Q: What does GGA-PBEsol give for a Cd_Pd center (site 2 of 4) in tetragonal Pd9NiSn2 (space group P4/mmm) (2.78% Cd) (remark: doubtful)?
A: The per-atom volume change ΔV/V0 is 0.814 %.

Q: What does r²SCAN give for a Mn_V center in cubic VNi3Se4 (space group P-43m) (1 in 4) (remark: doubtful: the cells may be in different spin or electronic states, so their differences needn't come from the stated change)?
A: The per-atom volume change ΔV/V0 is 0.586 %.

Q: What does r²SCAN give for a Pt_Mn center in cubic MnAl (space group Pm-3m) (6.25% Pt) (remark: doubtful: the k-mesh, or the interpolation on it, may be too coarse)?
A: The per-atom volume change ΔV/V0 is 0.895 %.

Q: What does r²SCAN give for an In_Mg center in tetragonal MgHf2Zr (space group P4mm) (1 in 9) (remark: doubtful: the reference from which the result counts may be unsound)?
A: The per-atom volume change ΔV/V0 is -0.698 %.

Q: What does r²SCAN+rVV10 give for a Br_S center in tetragonal ordered FeS0.5Se0.5 (space group P4mm) (1 in 8) (remark: doubtful)?
A: The per-atom volume change ΔV/V0 is 19.80 %.

Task: estimate the GGA-PBEsol result for a Mo_Ge center (site 5 of 6) in monoclinic GeS2 (space group Pc) (1 in 12).
Answer: per-atom volume change ΔV/V0 -7.189 %

Q: What does r²SCAN give for an O_N center in hexagonal Li3N (space group P6/mmm) (1 in 8) (remark: doubtful)?
A: The per-atom volume change ΔV/V0 is -0.721 %.

Q: What does r²SCAN give for Li substituting for In (6-fold site) in Pd2In3 (space group P-3m1) (1 in 18)?
A: The per-atom volume change ΔV/V0 is -0.744 %.

Q: What does r²SCAN give for a Bi_Se center (site 2 of 3) in triclinic ordered BaSe1.5S0.5 (space group P1) (1 in 18) (remark: doubtful: the cells may differ in a second way, such as a distortion that only some of them made, so their differences needn't come from the stated change)?
A: The per-atom volume change ΔV/V0 is 0.765 %.

Task: estimate the GGA-PBEsol result for a Zn_Tl center in rhombohedral PbTl2OsO6 (space group R-3) (1 in 6) (remark: doubtful).
Answer: per-atom volume change ΔV/V0 -2.343 %

Q: What does GGA-PBEsol give for an As_P center in tetragonal ScPSe (space group P4/nmm) (25% As)?
A: The per-atom volume change ΔV/V0 is 2.044 %.

Task: estimate the r²SCAN result for a N_O center (site 1 of 3) in orthorhombic V2O5 (space group Fdd2) (10% N) (remark: doubtful: the cells may differ in a second way, such as a distortion that only some of them made, so their differences needn't come from the stated change).
Answer: per-atom volume change ΔV/V0 -4.777 %

Task: estimate the r²SCAN result for a Ba_Fr center in trigonal Fr2LiAlF6 (space group P-3m1) (1 in 6) (remark: doubtful).
Answer: per-atom volume change ΔV/V0 4.262 %

Q: What does r²SCAN give for a Cl_C center (site 1 of 2) in hexagonal Ta4AlC3 (space group P6_3/mmc) (16.7% Cl)?
A: The per-atom volume change ΔV/V0 is 8.255 %.

Q: What does r²SCAN give for a Se_P center (site 1 of 3) in trigonal Al2B6N5P3 (space group P3m1) (16.7% Se)?
A: The per-atom volume change ΔV/V0 is 4.813 %.

Task: estimate the r²SCAN result for a B_C center in trigonal Yb2CN2O2 (space group P-3m1) (1 in 4) (remark: doubtful: the run may have ended in a false, metastable or unconverged electronic or spin state).
Answer: per-atom volume change ΔV/V0 -0.492 %

Task: estimate the r²SCAN result for an Ir_Ni center (site 1 of 2) in orthorhombic La4Ni3O8 (space group Fmmm) (1 in 6) (remark: doubtful: the cells may be in different spin or electronic states, so their differences needn't come from the stated change).
Answer: per-atom volume change ΔV/V0 1.865 %

Task: estimate the r²SCAN result for a Li_Pt center in hexagonal Pt2B (space group P6_3/mmc) (25% Li) (remark: doubtful).
Answer: per-atom volume change ΔV/V0 1.612 %

Task: estimate the r²SCAN result for a Na_Ti center (7-fold site) in tetragonal Ti5Se4 (space group I4/m) (20% Na) (remark: doubtful).
Answer: per-atom volume change ΔV/V0 15.06 %

Task: estimate the r²SCAN result for Nb substituting for Ag in hcp Ag (space group P63/mmc) (6.25% Nb) (remark: doubtful: the differences between the cells may be largely numerical noise or rounding).
Answer: per-atom volume change ΔV/V0 0.129 %

Task: estimate the HSE result for a vanadium atom occupying a Hf lattice site in tetragonal HfO2 (space group P4_2/nmc) (25% V) (remark: doubtful).
Answer: per-atom volume change ΔV/V0 -1.821 %

Task: estimate the r²SCAN result for a Cu_Li center (site 2 of 2) in hexagonal LiO (25% Cu) (remark: doubtful).
Answer: per-atom volume change ΔV/V0 3.465 %

Task: estimate the r²SCAN result for a N_O center in cubic CuRh2O4 (1 in 16) (remark: doubtful: the cells may differ in a second way, such as a distortion that only some of them made, so their differences needn't come from the stated change).
Answer: per-atom volume change ΔV/V0 -0.753 %

Task: estimate the r²SCAN result for Ni substituting for Mn in CaMn4Al8 (space group I4/mmm) (25% Ni) (remark: doubtful).
Answer: per-atom volume change ΔV/V0 7.016 %